Simulation summary

- protonolysis reaction Al(C2H5)3(g) + HI(g) → Al(C2H5)2I(g) + C2H6(g): PW6B95-D3(BJ)//ωB97X-D3(BJ) ΔH_r(T = 298 K) -178.6 kJ/mol
- gas-phase reaction InCl2(NHiPr) → InHCl2 + HN=CMe2: transition-state theory on CCSD(T)//PBE0-D3(BJ) (remark: not checked against measurements) log10[k∞(200 °C)/s⁻¹] -2.6, log10[k∞(300 °C)/s⁻¹] 0.1, log10[k∞(400 °C)/s⁻¹] 2.1
- intermetallic TiAl3 (space group I4/mmm, #139), Cl bound to the Ti vacancy, Cl with 3 Ti and 9 Al neighbors, one Al leaving its site to form the antisite Al_Ti: r²SCAN nearest Cl–Ti separation 2.42 Å, nearest Cl–Al separation 2.92 Å, off-centre distance of chlorine from the closest ideal aluminum site (vacated) 0.17 Å
- α-AlF3(01-12) at its sixfold site, reaction Al* + 3 F* → Al vacancy + AlF3(g) at a top Al atom (originally bonded to 6 F), 1.92 nm² cell: ωB97M-V//r2SCAN+rVV10 (remark: not checked against measurements) energy cost of releasing the etch product from the surface into the gas phase 5.52 eV
- Ru(CO)5 on Ru(0001) with 7.5 preadsorbed H atoms per nm², periodic surface cell of 1.59 square nanometres: r2SCAN+rVV10//rev-vdW-DF2 (remark: the same calculation in rev-vdW-DF2 missed its lab check on clean surfaces; a ligand is bound by another atom than usual; it may split as it lands) energy of adsorption (negative = exothermic) -4.44 eV
- P in place of one Ir atom in the top plane of the stepped Ir(211) surface: RPBE on rescaled rev-vdW-DF2 geometries (remark: the same calculation in rev-vdW-DF2 missed its lab check on pure metals) P-on-Ir defect formation energy E_f (chemical potentials: gas-phase PH3 − 3/2 H2 for P, elemental solid for Ir) -1.44 eV, segregation energy E_seg with respect to the same type of site at a depth of 4.6 Å (negative if this site is favoured) -2.95 eV
- monoclinic HfO2 (space group P21/c, #14), calcium at the hafnium position, charge -2, atom: Hf with 7 O at 2.00 to 2.26 Å, 3.3 Å from the defect: r2SCAN ΔSCF (remark: such values missed their lab check, which had only other elements; the frozen core may make Hf's shifts 10 to 20% too large) ΔE_B(Hf 4f) relative to the perfect crystal -0.60 eV, initial-state component of the hafnium 4f XPS chemical shift, referenced to the defect-free host -0.59 eV, core-hole screening component of the hafnium 4f XPS chemical shift vs. the defect-free crystal -0.01 eV
- gas-phase reaction HfCpCl3 + SiF(OH)(OSiH3)2 → Hf(OSiF(OSiH3)2)Cl3 + CpH, second reactant: a molecular model of a silanol beside a fluoride; surface modeled: silica: transition-state theory with Eckart tunneling on ωB97M-V//ωB97X-D3(BJ) (remark: not checked against measurements; another of the model's groups binds in the highest saddle, which may lie too low) base-10 logarithm of the high-pressure-limit probability of reaction per collision at 100 °C -16.4, base-10 logarithm of the high-pressure-limit probability of reaction per collision at 200 °C -14.9, base-10 logarithm of the high-pressure-limit probability of reaction per collision at 300 °C -13.8, base-10 logarithm of the high-pressure-limit probability of reaction per collision at 400 °C -13.0
- defect of charge +2 consisting of holes self-trapped as a peroxide in an amorphous oxide of indium, gallium and zinc in the atomic ratio 2:1:2, on atoms within a few Å of an O site at the top of the valence band, originally bonded to In at 2.06 Å, In at 2.08 Å, Zn at 2.09 Å, Zn at 2.20 Å: r²SCAN (remark: a learned potential made the glass; not checked against measurements, and a related check on crystals missed; a single hole may be bound too weakly; one site in one model; a lower form of another sort isn't counted; the holes would rather be in the valence band) effective correlation energy U 0.19 eV
- 4H-SiC (space group P63mc, #186), pair made of nitrogen at the carbon position and sulfur at the carbon position, 4H polytype, charge +1, Cs symmetry, local vibrational mode: the 2nd highest of 2, in a phonon gap: r²SCAN (remark: its lab check passed, but had no case like this) harmonic wavenumber shift Δν for ¹⁵N-for-¹⁴N substitution at the defect's nitrogen atom -12.9 1/cm, ²⁸Si→³⁰Si isotope shift of the harmonic frequency for one Si atom 1.87 Å from the defect's N -2.1 1/cm
- diamond cubic Si (space group Fd-3m), Ag on Si's site next to interstitial H, net spin 1 μB at charge +1 and 2 μB at charge 0: HISS (remark: the spin is unsure; from an extrapolated curve; such barriers missed their lab check, and real ones can be far lower) classical thermal barrier for hole capture from the 1D configuration-coordinate model, starting charge state 0 0.05 eV
- InGaZnO4 (indium gallium zinc oxide) (space group P2/m, #10), zinc antisite on the gallium site, cation-ordered structure, total magnetic moment 2 μB for q = +1 and 1 μB for q = 0, metastable configuration at q = +1: r²SCAN (remark: one charge would lose its carrier to a band; depends on the cell's size; this method missed its lab check) (0/+) defect level above the top of the valence band -0.11 eV, (0/+) defect level below the bottom of the conduction band 1.90 eV